Relaxed structures from a DFT study of Al on Ge's site at the Lomer edge dislocation in Ge (Fd-3m)

They can include metastable forms and reference structures, such as a clean host or a free molecule. Learned potentials proposed many of the starting structures, and made any amorphous part.

The defect in the dipole's cell (AlGe559, charge +1), relaxed in r2SCAN:
560
Lattice="19.962 -20.1924 -2.0262 19.9653 20.1924 1.9898 0 0 16.0607" pbc="T T T"
Ge 20.05 -18.037 -0.02
Ge 22.153 -16.592 -0.023
Ge 18.175 -16.545 -0.02
Ge 20.499 -12.27 -0.022
Ge 24.503 -12.274 -0.023
Ge 16.599 -12.207 -0.018
Ge 12.662 -12.082 -0.015
Ge 10.646 -10.764 -0.009
Ge 14.672 -10.764 -0.016
Ge 18.571 -10.79 -0.02
Ge 22.506 -10.817 -0.025
Ge 26.566 -10.85 -0.025
Ge 8.638 -6.777 -0.006
Ge 12.638 -6.776 -0.013
Ge 16.521 -6.609 -0.018
Ge 20.402 -6.485 -0.025
Ge 24.437 -6.445 -0.029
Ge 28.57 -6.301 -0.04
Ge 32.651 -6.303 -0.042
Ge 10.639 -5.483 -0.008
Ge 6.771 -5.272 -0.006
Ge 14.51 -5.27 -0.011
Ge 18.362 -5.054 -0.02
Ge 22.345 -5.027 -0.025
Ge 34.808 -4.952 -0.038
Ge 26.411 -4.949 -0.032
Ge 30.61 -4.743 -0.042
Ge 9.391 -1.318 -0.009
Ge 11.884 -1.319 -0.006
Ge 5.633 -0.826 -0.003
Ge 15.642 -0.825 -0.016
Ge 1.603 -0.747 -0.001
Ge 19.68 -0.746 -0.02
Ge 23.73 -0.689 -0.026
Ge 37.491 -0.691 -0.038
Ge 27.825 -0.543 -0.028
Ge 33.402 -0.543 -0.033
Ge 19.68 -19.443 1.988
Ge 22.338 -15.16 1.986
Ge 18.365 -15.128 1.987
Ge 20.401 -13.696 1.985
Ge 24.425 -13.739 1.984
Ge 16.527 -13.577 1.99
Ge 10.64 -9.427 1.997
Ge 14.668 -9.424 1.99
Ge 18.572 -9.395 1.988
Ge 22.51 -9.364 1.982
Ge 26.578 -9.339 1.979
Ge 30.608 -9.33 1.977
Ge 8.624 -8.109 2.002
Ge 12.661 -8.107 1.996
Ge 16.599 -7.979 1.991
Ge 20.5 -7.913 1.984
Ge 24.509 -7.912 1.98
Ge 28.586 -7.816 1.973
Ge 10.637 -4.181 1.999
Ge 6.861 -3.91 2.002
Ge 14.414 -3.91 1.995
Ge 18.168 -3.637 1.986
Ge 22.159 -3.593 1.982
Ge 26.278 -3.489 1.977
Ge 34.945 -3.493 1.973
Ge 30.614 -3.245 1.98
Ge 8.864 -2.607 1.998
Ge 12.412 -2.607 2.002
Ge 5.184 -2.223 2.004
Ge 16.094 -2.22 1.993
Ge 20.053 -2.152 1.989
Ge 24.08 -2.105 1.984
Ge 37.141 -2.107 1.97
Ge 28.248 -1.961 1.979
Ge 32.977 -1.962 1.973
Ge 8.273 1.968 2.002
Ge 13.006 1.967 1.996
Ge 4.107 2.11 2.005
Ge 17.176 2.108 1.993
Ge 21.202 2.153 1.988
Ge 25.155 2.225 1.986
Ge 36.07 2.227 1.974
Ge 28.841 2.61 1.975
Ge 32.387 2.61 1.978
Ge 10.638 3.241 1.998
Ge 6.302 3.495 2.001
Ge 14.979 3.492 1.997
Ge 19.097 3.595 1.995
Ge 23.084 3.642 1.993
Ge 26.838 3.911 1.983
Ge 34.39 3.912 1.975
Ge 30.614 4.185 1.979
Ge 8.622 7.831 1.999
Ge 12.666 7.829 1.997
Ge 16.747 7.914 1.998
Ge 20.752 7.917 1.992
Ge 24.653 7.981 1.986
Ge 28.59 8.109 1.981
Ge 10.644 9.344 1.991
Ge 14.682 9.34 1.997
Ge 18.744 9.369 1.994
Ge 22.681 9.398 1.989
Ge 26.584 9.425 1.987
Ge 24.724 13.58 1.987
Ge 16.819 13.742 1.992
Ge 20.849 13.7 1.992
Ge 22.888 15.133 1.989
Ge 18.909 15.161 1.99
Ge 20.049 -18.038 3.996
Ge 22.152 -16.594 3.992
Ge 18.174 -16.546 3.993
Ge 20.5 -12.269 3.994
Ge 24.507 -12.27 3.99
Ge 16.6 -12.207 3.998
Ge 12.662 -12.082 4.001
Ge 10.646 -10.764 4.006
Ge 14.672 -10.764 3.999
Ge 18.572 -10.789 3.996
Ge 22.507 -10.817 3.991
Ge 26.573 -10.842 3.989
Ge 8.638 -6.777 4.009
Ge 12.638 -6.776 4.002
Ge 16.522 -6.609 3.998
Ge 20.402 -6.486 3.991
Ge 24.436 -6.446 3.988
Ge 28.564 -6.305 3.988
Ge 32.657 -6.307 3.985
Ge 10.639 -5.483 4.007
Ge 6.77 -5.272 4.009
Ge 14.51 -5.27 4.004
Ge 18.362 -5.054 3.995
Ge 22.345 -5.027 3.991
Ge 34.811 -4.952 3.983
Ge 26.408 -4.948 3.988
Ge 30.61 -4.767 3.986
Ge 9.391 -1.318 4.006
Ge 11.884 -1.319 4.008
Ge 5.632 -0.826 4.012
Ge 15.643 -0.825 3.999
Ge 1.602 -0.748 4.014
Ge 19.681 -0.746 3.995
Ge 23.729 -0.689 3.991
Ge 37.491 -0.691 3.979
Ge 27.836 -0.55 3.988
Ge 33.391 -0.551 3.982
Ge 7.86 0.551 4.009
Ge 13.416 0.551 4.004
Ge 3.757 0.692 4.012
Ge 17.525 0.69 4.001
Ge 21.574 0.747 3.998
Ge 25.61 0.829 3.993
Ge 35.618 0.829 3.98
Ge 29.367 1.321 3.984
Ge 31.862 1.32 3.986
Ge 10.642 4.776 4.006
Ge 6.438 4.958 4.009
Ge 14.847 4.955 4.004
Ge 18.911 5.028 4.002
Ge 22.888 5.058 3.998
Ge 26.742 5.272 3.989
Ge 34.481 5.274 3.983
Ge 30.612 5.487 3.986
Ge 8.592 6.312 4.006
Ge 12.691 6.31 4.004
Ge 16.821 6.448 4.005
Ge 20.851 6.49 4.001
Ge 24.73 6.611 3.995
Ge 28.613 6.779 3.99
Ge 32.614 6.78 3.984
Ge 14.677 10.85 4.002
Ge 18.743 10.822 4.002
Ge 22.679 10.792 3.996
Ge 26.579 10.766 3.993
Ge 24.652 12.209 3.994
Ge 16.744 12.275 4
Ge 20.751 12.273 3.998
Ge 12.667 12.375 3.997
Ge 23.076 16.55 3.998
Ge 19.094 16.594 3.999
Ge 21.199 18.038 3.996
Ge 19.68 -19.445 6.004
Ge 22.338 -15.16 5.999
Ge 18.363 -15.131 6.003
Ge 20.4 -13.698 6
Ge 24.425 -13.74 5.996
Ge 16.527 -13.578 6.005
Ge 10.64 -9.427 6.012
Ge 14.668 -9.423 6.006
Ge 18.572 -9.395 6.003
Ge 22.51 -9.364 5.998
Ge 26.578 -9.339 5.998
Ge 30.608 -9.33 5.997
Ge 8.624 -8.109 6.017
Ge 12.661 -8.107 6.011
Ge 16.599 -7.979 6.007
Ge 20.5 -7.913 6
Ge 24.509 -7.912 5.998
Ge 28.586 -7.816 6.003
Ge 10.637 -4.181 6.014
Ge 6.861 -3.91 6.017
Ge 14.414 -3.91 6.01
Ge 18.168 -3.637 6.001
Ge 22.159 -3.593 5.998
Ge 26.278 -3.489 5.998
Ge 34.945 -3.493 5.994
Ge 30.614 -3.245 5.991
Ge 8.864 -2.607 6.013
Ge 12.412 -2.608 6.017
Ge 5.184 -2.223 6.02
Ge 16.094 -2.22 6.008
Ge 20.053 -2.152 6.005
Ge 24.08 -2.105 6.001
Ge 37.141 -2.107 5.988
Ge 28.248 -1.961 5.999
Ge 32.977 -1.962 5.993
Ge 8.272 1.968 6.017
Ge 13.006 1.967 6.011
Ge 4.106 2.109 6.02
Ge 17.176 2.108 6.008
Ge 21.202 2.152 6.004
Ge 25.155 2.224 5.998
Ge 36.07 2.227 5.985
Ge 28.841 2.61 5.991
Ge 32.387 2.61 5.995
Ge 10.638 3.24 6.014
Ge 6.302 3.495 6.016
Ge 14.978 3.491 6.012
Ge 19.098 3.594 6.01
Ge 23.084 3.642 6.006
Ge 26.838 3.911 5.997
Ge 34.39 3.912 5.99
Ge 30.614 4.185 5.993
Ge 8.622 7.831 6.014
Ge 12.666 7.829 6.012
Ge 16.743 7.918 6.011
Ge 20.752 7.917 6.008
Ge 24.652 7.981 6.001
Ge 28.59 8.109 5.997
Ge 10.644 9.342 6.013
Ge 14.677 9.347 6.011
Ge 18.743 9.369 6.01
Ge 22.68 9.398 6.004
Ge 26.583 9.426 6.002
Ge 24.724 13.58 6.002
Ge 16.82 13.741 6.01
Ge 20.849 13.7 6.007
Ge 22.887 15.133 6.005
Ge 18.909 15.161 6.007
Ge 20.049 -18.037 8.011
Ge 22.152 -16.593 8.007
Ge 18.171 -16.549 8.01
Ge 20.499 -12.27 8.008
Ge 24.503 -12.274 8.002
Ge 16.599 -12.208 8.013
Ge 12.662 -12.083 8.016
Ge 10.646 -10.765 8.021
Ge 14.671 -10.765 8.014
Ge 18.571 -10.79 8.011
Ge 22.505 -10.818 8.006
Ge 26.566 -10.85 8.002
Ge 8.638 -6.777 8.024
Ge 12.638 -6.776 8.018
Ge 16.521 -6.609 8.013
Ge 20.402 -6.485 8.007
Ge 24.437 -6.445 8.006
Ge 28.57 -6.3 8.015
Ge 32.651 -6.303 8.013
Ge 10.639 -5.483 8.022
Ge 6.771 -5.272 8.024
Ge 14.51 -5.27 8.019
Ge 18.362 -5.054 8.011
Ge 22.345 -5.027 8.008
Ge 34.808 -4.952 8.005
Ge 26.411 -4.949 8.009
Ge 30.61 -4.743 8.013
Ge 9.391 -1.318 8.021
Ge 11.884 -1.319 8.024
Ge 5.633 -0.826 8.027
Ge 15.642 -0.825 8.014
Ge 1.603 -0.748 8.03
Ge 19.68 -0.746 8.01
Ge 23.73 -0.69 8.009
Ge 37.491 -0.691 7.997
Ge 27.826 -0.543 8.004
Ge 33.402 -0.543 7.998
Ge 7.86 0.551 8.025
Ge 13.416 0.551 8.019
Ge 3.757 0.692 8.027
Ge 17.524 0.69 8.016
Ge 21.574 0.746 8.014
Ge 25.608 0.831 8.004
Ge 35.62 0.832 7.991
Ge 29.367 1.32 7.999
Ge 31.862 1.319 8.001
Ge 10.642 4.776 8.021
Ge 6.437 4.957 8.024
Ge 14.847 4.955 8.019
Ge 18.911 5.028 8.015
Ge 22.89 5.055 8.013
Ge 26.741 5.271 8.004
Ge 34.481 5.273 7.998
Ge 30.612 5.485 8.001
Ge 8.592 6.311 8.022
Ge 12.691 6.309 8.02
Ge 16.822 6.448 8.018
Ge 20.852 6.489 8.016
Ge 24.73 6.61 8.01
Ge 28.613 6.778 8.005
Ge 32.614 6.779 7.998
Ge 14.676 10.85 8.021
Ge 18.743 10.822 8.018
Ge 22.679 10.792 8.012
Ge 26.579 10.766 8.009
Ge 24.652 12.209 8.01
Ge 16.743 12.275 8.019
Ge 20.751 12.273 8.014
Ge 12.667 12.375 8.026
Ge 23.076 16.55 8.013
Ge 19.094 16.594 8.016
Ge 21.199 18.038 8.011
Ge 19.678 -19.445 10.018
Ge 22.339 -15.159 10.015
Ge 18.363 -15.132 10.018
Ge 20.4 -13.697 10.015
Ge 24.426 -13.738 10.013
Ge 16.527 -13.578 10.02
Ge 10.64 -9.428 10.027
Ge 14.667 -9.424 10.021
Ge 18.571 -9.396 10.018
Ge 22.508 -9.364 10.012
Ge 26.573 -9.347 10.005
Ge 30.608 -9.321 10.013
Ge 8.624 -8.109 10.032
Ge 12.66 -8.108 10.026
Ge 16.598 -7.98 10.021
Ge 20.498 -7.914 10.016
Ge 24.507 -7.914 10.014
Ge 28.568 -7.823 10.029
Ge 10.637 -4.181 10.029
Ge 6.861 -3.91 10.032
Ge 14.414 -3.909 10.025
Ge 18.168 -3.637 10.016
Ge 22.16 -3.591 10.014
Ge 26.289 -3.488 10.019
Ge 34.934 -3.491 10.015
Ge 30.615 -3.218 10.022
Ge 8.864 -2.607 10.028
Ge 12.412 -2.607 10.032
Ge 5.184 -2.223 10.035
Ge 16.094 -2.22 10.023
Ge 20.053 -2.152 10.02
Ge 24.087 -2.109 10.017
Ge 37.134 -2.111 10.003
Ge 28.267 -1.96 9.997
Ge 32.957 -1.961 9.99
Ge 8.272 1.968 10.032
Ge 13.007 1.967 10.026
Ge 4.106 2.109 10.035
Ge 17.177 2.108 10.023
Ge 21.202 2.152 10.019
Ge 25.159 2.219 10.016
Ge 36.066 2.222 10.004
Ge 28.841 2.608 10.006
Ge 32.386 2.608 10.01
Ge 10.638 3.24 10.029
Ge 6.302 3.495 10.031
Ge 14.979 3.491 10.027
Ge 19.097 3.595 10.025
Ge 23.087 3.639 10.022
Ge 26.839 3.91 10.012
Ge 34.39 3.911 10.005
Ge 30.614 4.183 10.009
Ge 8.622 7.831 10.03
Ge 12.666 7.829 10.028
Ge 16.747 7.914 10.024
Ge 20.753 7.916 10.022
Ge 24.653 7.981 10.017
Ge 28.59 8.108 10.012
Ge 10.644 9.344 10.035
Ge 14.682 9.34 10.025
Ge 18.745 9.368 10.025
Ge 22.681 9.397 10.019
Ge 26.584 9.425 10.017
Ge 24.724 13.58 10.017
Ge 16.819 13.743 10.028
Ge 20.849 13.701 10.023
Ge 22.887 15.133 10.02
Ge 18.909 15.161 10.023
Ge 20.049 -18.037 12.026
Ge 22.152 -16.593 12.022
Ge 18.172 -16.549 12.024
Ge 20.5 -12.27 12.023
Ge 24.506 -12.271 12.02
Ge 16.599 -12.207 12.028
Ge 12.662 -12.083 12.031
Ge 10.646 -10.765 12.036
Ge 14.672 -10.765 12.029
Ge 18.572 -10.79 12.026
Ge 22.506 -10.817 12.02
Ge 26.57 -10.844 12.019
Ge 8.639 -6.777 12.039
Ge 12.637 -6.776 12.033
Ge 16.518 -6.609 12.028
Ge 20.393 -6.485 12.021
Ge 24.422 -6.44 12.019
Ge 28.567 -6.296 12.018
Ge 32.653 -6.298 12.016
Ge 10.639 -5.483 12.037
Ge 6.773 -5.272 12.039
Ge 14.507 -5.27 12.034
Ge 18.357 -5.054 12.026
Ge 22.334 -5.029 12.022
Ge 26.405 -4.973 12.019
Ge 34.813 -4.976 12.014
Al 30.61 -4.767 12.016
Ge 9.391 -1.318 12.036
Ge 11.884 -1.319 12.039
Ge 5.632 -0.826 12.042
Ge 15.643 -0.825 12.03
Ge 1.601 -0.748 12.045
Ge 19.682 -0.746 12.025
Ge 23.733 -0.69 12.022
Ge 37.488 -0.692 12.01
Ge 27.843 -0.56 12.019
Ge 33.384 -0.561 12.013
Ge 7.86 0.552 12.04
Ge 13.416 0.551 12.034
Ge 3.756 0.692 12.043
Ge 17.525 0.69 12.031
Ge 21.576 0.746 12.028
Ge 25.619 0.823 12.024
Ge 35.609 0.823 12.01
Ge 29.367 1.318 12.014
Ge 31.861 1.317 12.017
Ge 10.642 4.777 12.036
Ge 6.437 4.957 12.039
Ge 14.847 4.955 12.034
Ge 18.91 5.029 12.031
Ge 22.89 5.055 12.028
Ge 26.742 5.27 12.019
Ge 34.481 5.272 12.013
Ge 30.612 5.485 12.016
Ge 8.591 6.311 12.038
Ge 12.691 6.309 12.036
Ge 16.821 6.449 12.034
Ge 20.852 6.489 12.031
Ge 24.731 6.61 12.025
Ge 28.613 6.777 12.021
Ge 32.614 6.778 12.014
Ge 14.681 10.843 12.028
Ge 18.745 10.822 12.032
Ge 22.68 10.792 12.027
Ge 26.58 10.766 12.024
Ge 24.653 12.209 12.025
Ge 16.746 12.274 12.035
Ge 20.753 12.273 12.03
Ge 19.093 16.596 12.031
Ge 23.076 16.55 12.028
Ge 21.198 18.037 12.026
Ge 12.685 12.368 12.053
Ge 19.68 -19.444 14.033
Ge 22.339 -15.159 14.03
Ge 18.363 -15.131 14.032
Ge 20.4 -13.697 14.03
Ge 24.426 -13.738 14.028
Ge 16.527 -13.578 14.035
Ge 10.64 -9.427 14.043
Ge 14.667 -9.424 14.036
Ge 18.571 -9.396 14.034
Ge 22.509 -9.364 14.028
Ge 26.573 -9.347 14.033
Ge 30.608 -9.321 14.021
Ge 8.624 -8.109 14.047
Ge 12.66 -8.108 14.041
Ge 16.598 -7.98 14.037
Ge 20.498 -7.914 14.03
Ge 24.507 -7.914 14.024
Ge 28.568 -7.823 14.007
Ge 10.637 -4.181 14.044
Ge 6.861 -3.91 14.047
Ge 14.414 -3.909 14.041
Ge 18.167 -3.637 14.031
Ge 22.16 -3.591 14.027
Ge 26.288 -3.488 14.017
Ge 34.934 -3.492 14.013
Ge 30.614 -3.218 14.01
Ge 8.864 -2.607 14.044
Ge 12.412 -2.607 14.047
Ge 16.094 -2.22 14.039
Ge 20.053 -2.152 14.035
Ge 24.087 -2.109 14.03
Ge 37.134 -2.111 14.016
Ge 28.267 -1.96 14.042
Ge 32.958 -1.96 14.036
Ge 8.272 1.968 14.047
Ge 13.007 1.967 14.042
Ge 17.177 2.108 14.038
Ge 21.202 2.152 14.033
Ge 25.159 2.219 14.029
Ge 36.066 2.222 14.016
Ge 28.841 2.608 14.02
Ge 32.387 2.608 14.024
Ge 10.638 3.241 14.044
Ge 6.302 3.495 14.046
Ge 14.979 3.492 14.043
Ge 19.098 3.595 14.04
Ge 23.087 3.639 14.037
Ge 26.839 3.91 14.028
Ge 34.39 3.911 14.021
Ge 30.615 4.183 14.024
Ge 8.622 7.831 14.045
Ge 12.666 7.83 14.043
Ge 16.744 7.917 14.041
Ge 20.752 7.917 14.038
Ge 24.653 7.981 14.031
Ge 28.59 8.108 14.027
Ge 10.644 9.343 14.043
Ge 14.679 9.345 14.042
Ge 18.744 9.369 14.04
Ge 22.681 9.398 14.034
Ge 26.584 9.425 14.032
Ge 24.727 13.58 14.032
Ge 16.834 13.747 14.04
Ge 20.857 13.701 14.038
Ge 22.893 15.133 14.035
Ge 18.919 15.159 14.037
Ge 5.184 -2.223 14.05
Ge 4.106 2.109 14.05
Ge 13.416 0.551 16.05
Ge 17.524 0.691 16.047
Ge 21.574 0.746 16.043
Ge 25.608 0.832 16.043
Ge 35.62 0.833 16.03
Ge 29.367 1.32 16.03
Ge 31.862 1.319 16.032
Ge 14.847 4.955 16.05
Ge 18.91 5.029 16.047
Ge 22.89 5.056 16.042
Ge 26.741 5.271 16.034
Ge 34.481 5.273 16.028
Ge 30.612 5.485 16.031
Ge 12.691 6.31 16.05
Ge 16.821 6.449 16.049
Ge 20.852 6.489 16.046
Ge 24.73 6.611 16.04
Ge 28.613 6.778 16.036
Ge 32.614 6.779 16.029
Ge 18.744 10.822 16.048
Ge 22.68 10.792 16.042
Ge 26.58 10.766 16.039
Ge 24.653 12.209 16.04
Ge 16.746 12.274 16.045
Ge 20.753 12.273 16.044
Ge 12.685 12.368 16.031
Ge 19.093 16.596 16.044
Ge 23.076 16.55 16.043
Ge 21.198 18.037 16.042
Ge 7.861 0.552 16.055
Ge 3.758 0.692 16.058
Ge 10.642 4.777 16.052
Ge 6.437 4.957 16.054
Ge 8.591 6.311 16.052
Ge 14.68 10.843 16.055
